Calculated properties

- non-crystalline InGaZnO<sub>4</sub>, Ga atom (bonded to 5 O; to 4 O without the defect; 3.79 Å from the defect) at an O vacancy (charge +2; the missing O was bonded to 1 Ga and 2 Zn; nearest metals Zn at 2.0 Å, Zn at 2.0 Å, Ga at 2.6 Å, Ga at 2.9 Å and In at 3.7 Å): r²SCAN (remark: not checked against measurements; a learned potential made the glass; includes a lasting rearrangement of the glass; without the cell's charged background, about 0.2 eV higher per unit of positive charge; with the core hole its sign may differ) Ga 1s BE shift (initial state only) vs. mean Ga BE of the defect-free film 0.03 eV, Ga 1s binding energy shift in the initial-state approximation, relative to the same atom without the defect -0.14 eV
- interstitial molecular N<sub>2</sub> in amorphous In-Ga-Zn-O with In:Ga:Zn of 2:1:3, charge 0, as an N2 molecule, with N bonded to no metal, and N bonded to Zn at 2.20 Å: r²SCAN (remark: a learned potential made the glass) d_N–N 1.098 angstrom, ω<sub>max</sub> of the defect (harmonic, host fixed) 2342 cm^-1, average Bader effective charge of the N in question -0.06 e
- ZrCl4 adsorbed on hydroxylated rutile SnO2(110), with 4.7 terminal OH and 4.7 bridging OH per nm², coverage 0.78 per nm², intact: r2SCAN+rVV10 (remark: not checked against measurements; depends on the slab's thickness) binding energy to the surface (negative if bound) -1.85 eV
- solid Ni(hfac)2(thf)2, molecular crystal, space group P42/mnm, Z = 2 in the primitive cell: rev-vdW-DF2 density 1.800 g/cc, lattice constant a 8.542 Å, lattice constant c 15.601 Å
- an isolated pair of neutral He and Fe atoms, lowest electronic state found, the interaction energy over the bare nuclei's repulsion: scalar-relativistic r2SCAN (remark: not checked against measurements) Coulomb screening factor for atoms 0.6 Å apart 0.0556, Coulomb screening factor for atoms 0.7 Å apart 0.0389, Coulomb screening factor for atoms 0.8 Å apart 0.0272, Coulomb screening factor for atoms 0.9 Å apart 0.0188, Coulomb screening factor for atoms 1 Å apart 0.0129, Coulomb screening factor for atoms 1.1 Å apart 0.00905
- Mo (Im-3m), interstitial N: RPBE + defect scattering theory dρ_0/dc (c → 0) 6.04 μΩ cm per at.%
- amorphous In-Ga-O with In:Ga = 1:1, Ga atom (neighbours O at 1.81, 1.85 and 1.86 Å; H at 1.58 Å; nearest metal Ga at 2.98 Å; 1.58 Å from the defect) at an O vacancy holding one H (charge -1; as H on metal; the missing O was bonded to 2 In and 1 Ga; nearest metals Ga at 1.7 Å, In at 2.3 Å, In at 2.4 Å, Ga at 3.1 Å and In at 3.2 Å): LAK on r2SCAN geometries (remark: such values missed their lab check; a learned potential made the glass; metals trap two of the electrons, and in HSE06 such forms are almost never as stable as charge +1) nuclear quadrupole coupling constant C_Q of ⁷¹Ga -8.9 MHz, η<sub>Q</sub> 0.43
- Si dangling bond with mixed back-bonding (two C, one N) near nitrided-SiO<sub>2</sub>-covered 4H-SiC(11-20), 0.6 Å into the 4H-SiC from interface 1, total charge 0, reaction: Si-F + H2O → Si-OH + HF: RPBE (remark: one path at one site in one model; an end point may not be fully relaxed; not checked against measurements) reverse activation energy 0.36 eV
- the gas-phase reaction MoCl4 + SiH4 → MoHCl3 + SiH3Cl: PBE0-D3(BJ) (remark: not checked against measurements; oxidative addition wasn't searched) enthalpy of activation at 298 K (one step, relative to separated reactants) 85.8 kJ/mol, single-step activation entropy from isolated reactants at T = 298 K, p = 1 bar -131 J/(mol K)
- HfO<sub>2</sub> (polar orthorhombic Pca2₁) doped with Pb on 6.25% of the cation sublattice and charge-balanced by vacancies on 3.12% of O sites, fully relaxed, one Hf<sub>30</sub>Pb<sub>2</sub>O<sub>62</sub> SQS, lowest unconstrained polarization switching pathway found for 32 f.u.: HSE06 on r2SCAN+rVV10 geometries calculated energy gap (at the transition state) 4.16 eV
- gas-phase reaction Zr(OMe)4(OH2) → Zr(OMe)4 + H2O: ωB97M(2)//PBE0-D3(BJ) (remark: not checked against measurements) ΔH<sub>diss</sub>(298 K) of the bond 40.2 kJ/mol
- amorphous Al2O3 with 7.2 F per nm², surface F atom (bonded to 2 Al; 0.2 Å above the adsorbate-free surface's top heavy atom) beside reacted BCl3 (split into BCl2 (on O) and Cl (on Al)), coverage 0.90 per nm²: PBEsol ΔSCF on r2SCAN+rVV10 geometries (remark: its lab check passed, but had no case like this; one small patch, and a learned potential made the glass; the surface is metastable, as it has a lower form; other products may be lower) F 1s binding energy (referenced to the vacuum level of the adsorbate-free surface, calibrated to one measured line) 692.94 eV
- gaseous Ru(Me-amd)2, name: bis(N,N'-dimethylacetamidinato)ruthenium: r2SCAN-D4//ωB97X-D3(BJ) (remark: not checked against measurements) ionization energy without geometry relaxation 5.95 eV
- first intermediate in the aqueous oxidation of the Ge-H bond of GeF3-H by peracetic acid, 3 further explicit waters, etchant at 1 mol/L, multistep oxidation; at this point: adduct: B3LYP-D4/C-PCM internuclear distance of the scissile Ge–H bond to the leaving group 1.520 angstrom, Ge–O distance to the incoming group 1.869 angstrom, new bond–leaving group bond angle 123 °
- gas-phase ion-pair formation e⁻ + SiEtCl3 → SiEtCl2⁺ + Cl⁻ + e⁻: CCSD(T)//ωB97X-D3(BJ) (remark: not checked against measurements) E<sub>th</sub> (thermochemical, 0 K) 8.43 eV
- Si–Sn bond cleavage in SiF<sub>3</sub>-SnH<sub>3</sub> (a cluster model of SiGeSn) by F⁻ in aqueous solution, extra explicit waters: 3, etchant: 1 M, mechanism: associative, path: alternative to the lowest found: ωB97M-V/SMD//B3LYP-D4 (remark: this method missed its lab check; rough, as a constrained structure stands in for a saddle) largest free energy barrier at 25 °C measured from the reactants or any preceding minimum 29.3 kJ/mol